Calculated properties

Q: What does HSE06 on r2SCAN+rVV10 geometries give for polar orthorhombic Hf0.5Zr0.5O2 (space group Pca2_1) with 6.25% of the cations replaced by Y and 3.12% by W (stress-free, one SQS (Zr15Hf14Y2WO64), homogeneous switching, polar layers become spacers and spacers become polar) (remark: not checked against measurements)?
A: The ferroelectric switching energy barrier is 40.7 meV per formula unit.

Task: estimate the HSE result for a near-interface As dangling bond back-bonded to three Ga atoms in HfO2/GaAs(110) (1.2 Å into the GaAs from interface 2, the lower (110) face of GaAs against HfO2, total charge 0, reaction: As• + H2O → As-OH + H) (remark: one path at one site in one model; the released atom ends up bonded, not free; an end point may not be fully relaxed; more than one step, with one saddle converged; the path dips below its start; not checked against measurements).
Answer: forward activation energy 2.10 eV

Task: estimate the r²SCAN result for Al-site Re (ReAl) in wurtzite AlN (P63mc) (M_tot = 1 μ_B at q = -1, M_tot = 0 μ_B at q = -2, metastable state at q = -1) (remark: a lower electronic state was found; such values missed their lab check).
Answer: E_rel (q = -1, from the q = -2 geometry) 0.86 eV, Huang-Rhys parameter for charge state -1, from the relaxed geometry of charge state -2 30, effective vibrational energy ħΩ of the charge -1 state along the -1/-2 configuration coordinate 24 meV, E_rel (q = -2, from the q = -1 geometry) 0.89 eV, Huang-Rhys parameter for charge state -2, from the relaxed geometry of charge state -1 29 and effective vibrational energy ħΩ of the charge -2 state along the -1/-2 configuration coordinate 25 meV

Q: What does GGA-PBEsol give for diffusion of the interstitial N along the coincidence interface of Al-terminated θ-CuAl2(001) with Ta-terminated WC-type TaN(0001) (3:15 supercell match, relative rotation 15°, with the strain (0.1% and -3.7%) applied to TaN) (remark: the same calculation in r2SCAN missed its lab check; an idealized interface; some host atoms leave their sites in the lowest form)?
A: The ΔE_seg (reference: same defect in bulk CuAl2, negative = segregation favored) is -0.46 eV.

Task: estimate the r²SCAN result for Al-site Zr (ZrAl) in alpha-Al2O3 (charge-neutral, 1 unpaired spin).
Answer: smallest eigenvalue of the on-site force-constant matrix of Zr 22.5 eV/Å², middle eigenvalue of the on-site force-constant matrix of Zr 31.4 eV/Å² and on-site spring constant k_max of zirconium in the direction of greatest stiffness 34.0 eV/Å²

Task: estimate the r²SCAN result for an In atom (bonded to 6 O; 2.74 Å from the defect) at interstitial H (charge +1; as a hydroxyl; nearest metals Zn at 2.4 Å, Zn at 2.5 Å, In at 2.5 Å, Ga at 2.7 Å and In at 2.7 Å) in non-crystalline In–Ga–Zn oxide with [In]:[Ga]:[Zn] = 2:1:3 (remark: such values missed their lab check, which had only other elements; a learned potential made the glass; includes a lasting rearrangement of the glass).
Answer: nuclear quadrupole interaction constant C_Q(¹¹⁵In) 214 MHz and ηQ 0.37

Q: What does r²SCAN give for O-site Cl (ClO) in monoclinic ZrO2 (P21/c) (O site type: 3 × Zr at mean 2.09 Å, spin polarization 1 μB at q = +2 and 0 μB at q = +1) (remark: one charge is never the lowest (negative U); one charge would lose its carrier to a band; the host itself traps this carrier about as well; this method missed its lab check)?
A: The (+2/+1) level relative to the valence band maximum is -0.21 eV and the (+2/+1) level's depth below the conduction band minimum is 4.36 eV.

Task: estimate the r2SCAN+rVV10//rev-vdW-DF2 result for the reaction SiH2I2* → SiHI2* + H* on Si-terminated MnP-type RhSi(011) (axes b < a < c) precovered with 4.4 PF3 per nm² (surface cell area 1.58 nm²) (remark: the same calculation in rev-vdW-DF2 missed its lab check on clean surfaces' barriers).
Answer: barrier height from the adsorbed reactant to the transition state 0.63 eV, reverse Ea relative to isolated adsorbed products 1.06 eV and transition-state energy relative to the gas-phase reactant 0.20 eV

Task: estimate the HSE06 on r2SCAN geometries result for an O atom (bonded to 1 In, 1 Ga and 1 Zn at 1.84 to 2.15 Å) in non-crystalline In–Ga–Zn oxide with [In]:[Ga]:[Zn] = 5:1:6 (quenched structure 5, no defects) (remark: such values missed their lab check; a learned potential made the glass).
Answer: ¹⁷O quadrupolar coupling constant C_Q 3.55 MHz

Task: estimate the r²SCAN result for Pd_Ti substitutional defect in amorphous TiSi (average over sites) (remark: not checked against measurements; a learned potential made the glass; some hops differ from the host atom's; sites were chosen for an easy hop of the host's atom).
Answer: defect-pair binding energy with a neighbouring V_Ti (positive: attractive, negative: repulsive) -0.03 eV

Task: estimate the r2SCAN+rVV10 result for isolated In(ads) at step B (triangular microfacet) of Hf(0001) (remark: this method missed its lab check on barriers; the slab's magnetism may be an artefact).
Answer: diffusion barrier for hops on the terrace above the step 0.209 eV, diffusion barrier for hopping along the lower step edge 0.400 eV, hopping barrier for interlayer transport down the step, measured from the upper-edge site 0.806 eV, excess energy of the hop-down transition state over the terrace-hop transition state 0.637 eV, Eex for descent of the step (from the upper edge) 0.346 eV and excess energy of the exchange-descent transition state over the terrace-diffusion transition state 0.178 eV

Task: estimate the PBEsol (partly with r2SCAN force constants) + T-matrix and Boltzmann transport result for a Zn interstitial defect (Zn_{i}) in zinc blende BN (1 × 10²⁰ neutral defects per cubic centimeter) (remark: the same calculation in r2SCAN missed its lab check; from a small supercell, whose images affect the defect strongly).
Answer: κL (300 K, boundary MFP 20 nm) 48.8 W m⁻¹ K⁻¹, κL (300 K, boundary MFP 100 nm) 97.6 W m⁻¹ K⁻¹ and κL (300 K, boundary MFP 1000 nm) 141 W m⁻¹ K⁻¹

Task: estimate the RPBE//r2SCAN+rVV10 result for a neutral O atom on As's site in bare GaAs(001)-β2(2×4) (2.55 nm² surface cell) (remark: r2SCAN+rVV10 missed its lab check; includes a rearrangement of the surface; the dopant has lost some of that site's bonds).
Answer: energy change on moving the atom from the seventh atomic layer to the outermost layer, negative if favourable -0.21 eV, segregation energy from the seventh atomic layer to the third atomic layer (a fourfold site) (negative if favourable) -0.52 eV, segregation energy from the seventh atomic layer to the third atomic layer (a threefold site next to one anion) (negative if favourable) -0.95 eV and energy of segregation from the seventh to the fifth atomic layer, negative when favourable -0.30 eV

Task: estimate the PBEsol on r2SCAN geometries result for Zr migration by the vacancy mechanism in RuAl (Pm-3m) (starting from Zr on Ru's site and a vacancy of Ru, whose lowest pair has Zr moved to Al's site) (remark: not checked against measurements; the host rearranges differently round the pair and the lone vacancy).
Answer: binding energy of the solute–vacancy pair (positive values mean binding) 0.40 eV

Q: What does r²SCAN give for an O atom (bonded to 1 In, 1 Ga and 2 Zn; to 2 In, 1 Ga and 1 Zn without the defect; 2.62 Å from the defect) at an O vacancy holding two H (charge 0; as two H on metals; the missing O was bonded to 2 In and 2 Zn; nearest metals In at 2.0 Å, Zn at 2.0 Å, Zn at 2.2 Å, In at 2.7 Å and Ga at 3.3 Å) in a-InGaZnO4 cooled at a rate of 3 × 10¹² K/s (remark: not checked against measurements; a learned potential made the glass; with the core hole its sign may differ)?
A: The initial-state oxygen 1s core-electron binding energy minus its mean value in the film without defects is -0.02 eV and the initial-state oxygen 1s core-electron binding energy minus that of the same atom without the defect is -0.18 eV.

Q: What does GGA-PBEsol give for cubic Rh(210) (Fm-3m) (unreconstructed (110) vicinal) (remark: not checked against measurements)?
A: The E_vac − EF is 4.70 eV.
Experimentally, Rh (fcc, Fm-3m) has a work function of 4.8 eV (photoelectric).

Task: estimate the PBEsol ΔSCF on r2SCAN+rVV10 geometries result for a C atom (in C3H9Si; bonded to 3 H and Si; one of 3 alike) of reacted SiMe3Cl (split into C3H10OSi (with OH from the slab, with no bond to the surface) and Cl (on Zn)) on hydroxylated wurtzite ZnO(10-10), with 3.0 terminal OH, 3.0 bridging OH and 3.0 H2O per nm² (coverage 0.75 per nm²) (remark: its lab check passed, but had no case like this; other products may be lower).
Answer: EB(C 1s) (adsorbate-free surface E_vac = 0, calibrated to one experimental line) 288.82 eV

Task: estimate the HISS result for Si-site Cu (CuSi) in beta-SiC (total magnetic moment 2 μB for q = +1 and 3 μB for q = 0) (remark: the spin is unsure; such values missed their lab check).
Answer: E_rel (q = +1, from the q = 0 geometry) 0.22 eV, Huang-Rhys parameter for charge state +1, from the relaxed geometry of charge state 0 3.5, effective vibrational energy ħΩ of the charge +1 state along the +1/0 configuration coordinate 51 meV, E_rel (q = 0, from the q = +1 geometry) 0.24 eV, Huang-Rhys parameter for charge state 0, from the relaxed geometry of charge state +1 3.6 and effective vibrational energy ħΩ of the charge 0 state along the +1/0 configuration coordinate 54 meV

Task: estimate the TASK on r2SCAN geometries result for In-site-doped In2O3 (Ia-3) with [Ta]/([Ta] + [In]) = 1.56% (4.8×10²⁰ cm⁻³) (neutral dopant in a periodic supercell, site coordinated by 6 O, undoped r2SCAN lattice parameters, site symmetry 2, without SOC) (remark: not checked against measurements; another form is close in energy, and other methods may prefer it).
Answer: rigid-band Fermi level above the CBM of the pristine host at the same electron density 1.110 eV and Fermi-level density of states N(EF) for the same number of electrons in rigid host bands 1.6e+21 per eV per cm³

Task: estimate the HSE06 ΔSCF result for a Si atom (bonded to 3 N at 1.75 to 1.83 Å and 1 Si at 2.57 Å; 1.3 Å from the defect's centre; 3.3 Å into the amorphous Si3N4 from the interface at the N face (000-1) of GaN) at an N vacancy (charge +1; 4.0 Å into the amorphous Si3N4 from the interface at the N face (000-1) of GaN) in a stack of Si3N4 on the polar faces of GaN (remark: atoms' shifts narrowly missed their lab check; one small model of the interface; the frozen core made Si's shifts 12% too large in test molecules).
Answer: Si 2p chemical shift from the average binding energy in the bulk-like region of the amorphous Si3N4 in the absence of the defect -0.45 eV

Task: estimate the rev-vdW-DF2 result for the reaction Mo((CH3)3CN)2(N(CH3)2)2* → Mo((CH3)3CN)(N(CH3)2)2* + (CH3)3CN* on Mo(321) precovered with 3.0 N(CH3)2 per nm² (surface cell area 1.67 nm²) (remark: this method missed its lab check on clean surfaces' barriers; the saddle has no imaginary mode on a rigid slab; it binds differently on the clean surface; the clean surface's value is doubtful).
Answer: transition-state energy relative to that on the clean surface, both referenced to the gas phase 5.13 eV

Q: What does r²SCAN give for an In atom (bonded to 5 O; to 6 O without the defect; 2.43 Å from the defect) at an O vacancy (charge +2; the missing O was bonded to 4 In; nearest metals In at 2.3 Å, In at 2.4 Å, In at 2.5 Å, In at 2.8 Å and In at 3.0 Å) in indium gallium oxide (amorphous, 2 In per 1 Ga) (remark: such values missed their lab check, which had only other elements; a learned potential made the glass)?
A: The nuclear quadrupole interaction constant C_Q(¹¹⁵In) is -217 MHz and the ηQ is 0.48.

Q: What does r²SCAN give for antipolar orthorhombic (Pbca) HfO2 with La on 6.25% of the cation sites and Nb on 6.25% of the cation sites (clamped to the polar phase's (001) plane at +2% biaxial strain, in its own lowest orientation, one quasi-random Hf28La2Nb2O64 cell) (remark: not checked against measurements)?
A: The calculated energy gap (counting any defect levels) is 3.29 eV.

Q: What does HSE give for a near-interface Si dangling bond with three O back-bonds at SiO2/Si(001) (3.1 Å into the amorphous SiO2 from interface 1, total charge 0, reaction: Si• + HCl → Si-Cl + H) (remark: one path at one site in one model; not checked against measurements)?
A: The forward activation energy is 0.48 eV, the reverse barrier is 0.81 eV and the energy change of the reaction (products minus reactants) is -0.33 eV.